Calculated properties

Within PBEsol+D3(BJ), a sheet of BiTe2 in C2/m (1 layer) is found to have an ionization potential of 4.93 eV. Within PBEsol+SOC, the (010) surface plane of TiTaO₄ in P2/c (slab thickness = 5.6 Å) is found to have a density of states within about 0.2 eV of the Fermi level of 0.513 states/eV per atom, a largest spin moment on one atom of 0.769 μB and a largest orbital moment on one atom, in size of 0.054 μB.